Calculated properties

When a Ga atom (bonded to 6 O; 3.98 Å from the defect) at an O vacancy (charge +2; the missing O was bonded to 3 Ga; nearest metals Ga at 2.4 Å, Ga at 2.8 Å, Ga at 2.9 Å, Ga at 3.2 Å and Ga at 3.3 Å) in amorphous In-Ga-Zn-O (In:Ga:Zn = 1:4:1) is calculated with LAK on r2SCAN geometries (remark: such values missed their lab check; a learned potential made the glass; includes a lasting rearrangement of the glass), the ⁷¹Ga quadrupolar coupling constant C_Q is -21.9 MHz.
We ran r2SCAN+rVV10 on antipolar o-ZrO₂ (Pbca) doped with 6.25 cat.% Nb and with N on 3.12% of the anion sites (fully relaxed, single Zr₃₀Nb₂O₆₂N₂ SQS) and found that its mean net Bader charge of Nb is 2.74 e, its mean net Bader charge of Zr is 2.69 e, its mean net Bader charge of O is -1.34 e and its mean net Bader charge of N is -1.52 e.
When an O atom (neighbours Ga at 1.83 Å (which has 3 O), In at 2.10 Å (6 O), In at 2.45 Å (6 O); 2.99 Å from the defect) at an O vacancy (charge +1; the missing O was bonded to 1 In and 2 Ga; nearest metals Ga at 1.6 Å, In at 2.1 Å, Ga at 2.8 Å, In at 3.4 Å and Ga at 3.5 Å) in amorphous In-Ga oxide (In:Ga = 1:1) is calculated with HSE06 on r2SCAN geometries (remark: a learned potential made the glass), the integrated s spin density within the atom's PAW sphere is 0.004 electrons and the spin-up minus spin-down p occupancy of the atom's PAW sphere is 0.078 electrons.
When N adatom on a freestanding 1T-phase SnSe₂ monolayer is calculated with dielectric-dependent range-separated hybrid r2SCAN (remark: the defect holds the carrier little better than the perfect sheet does; the same atoms are lower as another defect; a charge is only barely stable; such values missed their lab check), the E(+1/+2) - E_VBM is 0.30 eV, the E_CBM - E(+1/+2) is 2.06 eV and the ε(+2/+1) − E_vac is -6.75 eV.